At the DFT (PBEsol) level, fcc Rh(111) (slab thickness = 10.9 Å) shows a surface energy per unit area of 2.41 J/m^2.
At the DFT (LDA) level, CY2 electride(11-20) (slab thickness = 7.2 Å) (remark: doubtful: it includes the strain energy of another functional's geometry) shows a surface energy per unit area of 1.40 J/m^2.
At the DFT (r2SCAN) level, As3GaIn2(11-20) (No. 156) (slab thickness = 8.4 Å) (remark: doubtful: it includes the strain energy of another functional's geometry) shows a surface energy per unit area of 0.56 J/m^2.
According to PET-MAD-S 1.6 (machine-learned potential), GeLiSi(11-20) (No. 160) (slab thickness = 11.6 Å) has a surface energy per unit area of 1.07 J/m^2.
According to DFT (r2SCAN), B2 RuTi(110) (No. 221) (slab thickness = 8.6 Å) has a surface energy per unit area of 2.80 J/m^2.
At the PW91 level, Li2MnO2(0001) (No. 164) (slab thickness = 5.2 Å) (remark: doubtful: it includes the strain energy of another functional's geometry) shows a surface energy per unit area of 0.48 J/m^2.
According to DFT (PBEsol), CaGa(100) (No. 63) (slab thickness = 7.9 Å) has a surface energy per unit area of 0.81 J/m^2.
At the DFT (LDA) level, the (100) surface of KZnBi (P4/nmm) (9.4 Å film) (remark: doubtful: it includes the strain energy of another functional's geometry) shows a surface energy per unit area of 0.38 J/m^2.
At the DFT (PBE) level, the (11-20) surface of La2FeAlO6 (R-3) (8.3 Å film) (remark: not the ground state) shows a surface energy per unit area of 0.89 J/m^2.
According to DFT (LDA), ordered Mg0.25Zn0.75O(010) (No. 38) (slab thickness = 11.9 Å) (remark: doubtful: it includes the strain energy of another functional's geometry) has a surface energy per unit area of 2.95 J/m^2.
According to DFT (r2SCAN), CaNi2P2(100) (No. 139) (slab thickness = 7.7 Å) (remark: doubtful: it includes the strain energy of another functional's geometry) has a surface energy per unit area of 1.30 J/m^2.
At the PBE+D3(BJ) level, Al3As2P(11-20) (No. 156) (slab thickness = 4.0 Å) (remark: doubtful: it includes the strain energy of another functional's geometry) shows a surface energy per unit area of 0.82 J/m^2.
At the PET-OMat-S (machine-learned potential) level, MoSi6W2(100) (No. 12) (slab thickness = 3.9 Å) shows a surface energy per unit area of 2.15 J/m^2.
At the PET-MAD-S 1.6 (machine-learned potential) level, Ge2SnTe3(010) (No. 8) (slab thickness = 8.5 Å) shows a surface energy per unit area of 0.24 J/m^2.
According to DFT (PBE), AlIn5N6(10-10) (No. 157) (slab thickness = 15.8 Å) has a surface energy per unit area of 1.31 J/m^2.
According to Stillinger-Weber (force field), wurtzite GaN(10-10) (No. 186) (slab thickness = 8.3 Å) has a surface energy per unit area of 2.09 J/m^2.
According to DFT (LDA), Al3Co(11-20) (No. 166) (slab thickness = 5.6 Å) (remark: doubtful: it includes the strain energy of another functional's geometry) has a surface energy per unit area of 1.74 J/m^2.
At the r2SCAN+rVV10 level, the (010) surface of Hf2ZrTi2N5 (Imm2) (8.8 Å film) (remark: doubtful: it includes the strain energy of another functional's geometry) shows a surface energy per unit area of 1.85 J/m^2.
According to DFT (LDA), Ge3Se2SnTe2(010) (No. 8) (slab thickness = 6.2 Å) (remark: doubtful: it includes the strain energy of another functional's geometry) has a surface energy per unit area of 0.49 J/m^2.
At the DFT (PBE) level, η-Hf3N2(11-20) (No. 166) (slab thickness = 6.4 Å) shows a surface energy per unit area of 2.43 J/m^2.
At the DFT (PBE) level, the (111) surface of Ag3Zn (Pm-3m) (6.9 Å film) shows a surface energy per unit area of 0.95 J/m^2.
At the PET-OMat-S (machine-learned potential) level, the (010) surface of TaNb2N3 (Amm2) (4.4 Å film) shows a surface energy per unit area of 2.64 J/m^2.
According to DFT (PBE), L10 AlTi(110) (slab thickness = 10.0 Å) has a surface energy per unit area of 1.62 J/m^2.
At the DFT (PBEsol) level, ordered Cd0.75Zn0.25Se(11-20) (No. 156) (slab thickness = 10.5 Å) shows a surface energy per unit area of 0.28 J/m^2.
At the DFT (PBEsol) level, HgMnSSe(11-20) (No. 156) (slab thickness = 6.2 Å) shows a surface energy per unit area of 0.33 J/m^2.
At the PET-OMat-S (machine-learned potential) level, ordered In0.6Al0.4P(11-20) (No. 160) (slab thickness = 8.1 Å) shows a surface energy per unit area of 0.62 J/m^2.
According to DFT (PBEsol), AlAs3Sc2(001) (No. 71) (slab thickness = 17.2 Å) (remark: doubtful: it includes the strain energy of another functional's geometry) has a surface energy per unit area of 1.26 J/m^2.
At the DFT (PBE) level, the (100) surface of InGaAsSb (Pmm2) (15.3 Å film) shows a surface energy per unit area of 0.38 J/m^2.
According to MACE-MPA-0 (machine-learned potential), the (100) surface of tetragonal SrHfO3 (I4/mcm) (8.6 Å film) has a surface energy per unit area of 1.22 J/m^2.
At the PET-OMAD-S (machine-learned potential) level, AlIn2P3(100) (No. 44) (slab thickness = 8.1 Å) shows a surface energy per unit area of 0.78 J/m^2.
At the BLYP level, IrLaSi3(100) (No. 107) (slab thickness = 8.5 Å) (remark: doubtful: it includes the strain energy of another functional's geometry) shows a surface energy per unit area of 0.69 J/m^2.
At the DFT (r2SCAN) level, the (11-20) surface of Y3C2I (P-3m1) (7.5 Å film) (remark: doubtful: it includes the strain energy of another functional's geometry) shows a surface energy per unit area of 1.27 J/m^2.